## ordered Sc0.8In0.2N in R-3m, ε = +1.5% along [11-20], all other strain components zero
r²SCAN results
remark: doubtful
mean electron effective mass: 0.42 m_e

## bismuth oxybromide in Pnma, biaxial ε∥ = +0.75%, (001) plane
PBEsol results
mean electron effective mass: 0.59 m_e

## Sn2HfTiO6 in Amm2, -1.2% uniaxial strain along [001]
LAK results
remark: doubtful
mean electron effective mass: 1.21 m_e

## Cu1 P2 Sb1 Se6 in P-31c, biaxial ε∥ = +1.6%, (11-20) plane
GLLB-SC results
mean electron effective mass: 0.19 m_e